Computed values

r2SCAN with HSE06 band edges run on BaSi4O9 (P-6c2), C substitutional on O (CO), lattice site 6k, frac. coords. 0.4 0.26 0.25, growth environment most conducive to this defect (remark: further charges may be stable) finished: energy of formation for net charge -2 with the electron chemical potential at the VBM = 11.87 eV
r2SCAN with HSE06 band edges run on Ca4TiN4 (P-1), Li on Ca's site, site 2i at 0.26 0.77 0.52 (remark: further charges may be stable) finished: number of unpaired electrons (q = +1) = 0.00, number of unpaired electrons (q = 0) = 1, number of unpaired electrons (q = -1) = 0.00
HSE06 run on Th3P4-type Zr3N4, Zr vacancy (VZr) finished: ε(2+/4−) − Ev = 0.49 eV, Ec − ε(2+/4−) = 1.07 eV
r2SCAN run on Be2Sn2As3P (C2), (100) face, outermost layer half a layer of As, subsurface BeSn, from the bulk band edges finished: electron affinity χ = 4.2 eV